- α-cristobalite SiO2(101) with 4.9 single silanols per nm², gain peak (mostly the O-H stretch of OH bonded to Si) in the infrared difference spectrum (after less before, reacting groups only, field normal to the surface, 20 cm-1 line width) of the step O-HfCl3* + H → O-HfCl2* + HCl (earlier: HfCl4 binds at O-H and loses Cl as HCl), 1.6 nm² cell: r2SCAN+rVV10 (remark: not checked against measurements; the product may have lower forms) IR intensity gained per cell (single-line equivalent at equal height) 44 km/mol